MACE-MPA-0 (machine-learned potential) gives Ag substituting for Ir in ScIr2In [P4/mmm] (1 in 16) a substitution energy of 1.0 eV.
DFT-PBEsol gives a (11-20) slab of LaAuCu2 (film thickness ~9 Å, plane indexed on the ordered lattice, Zn replacing the outermost Au atoms) an average nearest-neighbor distance of 2.603 Å, an out-of-plane distance between the outermost atoms of 6.372 Å and a substituent–host nearest-neighbor distance in the film of 2.556 Å.
hybrid DFT (HSE06) predicts that the neutral silicon vacancy (V_Si) in MgNiSi [I4/mmm, No. 139] (30-atom cell, μ_i = μ_i(pure element)) (remark: doubtful: it includes the strain energy of another functional's geometry) has a formation energy E_f of 1.6 eV.
DFT-PBEsol predicts that a neutral hydrogen interstitial defect (H_i) in Mg12RhIn3 [P4/mmm, No. 123] (32-atom cell, μ_i = μ_i(pure element)) has a formation energy E_f of -0.1 eV.
hybrid DFT (HSE06) predicts that the ZrRuCoGa(1 1 0) surface [F-43m, No. 216] (slab thickness = 10.8 Å) (remark: doubtful: it includes the strain energy of another functional's geometry) has a surface energy of 2.5 J/m^2.
hybrid DFT (HSE06) gives WTiMo2Te8 [P1] a mean density of states in a window of roughly ±0.4 eV centred on E_F of 0.331 states/eV per atom.
r2SCAN+D3(BJ) predicts that Ca2AsH [P4/nmm, No. 129] has a CBM effective mass of 0.58 mₑ.
DFT (r2SCAN) gives the (110) surface of MnPd4Al5 [P4/mmm] (6.4 Å film) a work function φ of 4.7 eV.
SCAN+rVV10 predicts that Rh5GaS8 [F222] has a mean density of states in a window of roughly ±0.4 eV centred on E_F of 0.494 states/eV per atom.
HSE06+BSE predicts that ZnTaVO6 [Cm, No. 8] has an E_b (lowest direct exciton) of 0.951 eV, an optical gap (lowest bright exciton) of 3.237 eV and a real part of the complex refractive index at 589 nm with excitonic effects of 2.311.
BLYP gives the (311) surface of RhCo3 [Pm-3m] (6.5 Å film) a net spin moment of 1.6 Bohr magnetons per atom.
revTPSS gives MgCu2SnSe4 [I-42m] a theoretical widest gap in the density of states around E_F of 0.225 eV and a theoretical occupied-unoccupied gap of 0.040 eV.
hybrid DFT (HSE06) gives a niobium substitutional on zinc (Nb_Zn) in zinc-blende ZnTe (1/16 substitution) (remark: doubtful: the k-mesh, or the interpolation on it, may be too coarse) a theoretical occupied-unoccupied gap of 0.238 eV.
r2SCAN+rVV10 gives a tellurium substitutional on hafnium (Te_Hf) in HfO2 [P4_2/nmc, No. 137] (1/16 substitution) a substitution energy of 9.4 eV.
DFT (r2SCAN) gives the TiSnS4(1 1 0) surface [Imma, No. 74] (slab thickness = 10.0 Å) an average nearest-neighbor distance of 2.383 Å, a z_max − z_min of the slab's atomic positions of 8.360 Å and a shortest nearest-neighbor distance of 2.288 Å.
PBEsol+U predicts that CsRbMgMnF6 [Pmmm, No. 47] has a CBM effective mass of 0.44 mₑ.